First-principles data

MoRu3Co2 (P-6m2) / PBEsol+SOC / theoretical band gap 0.00 eV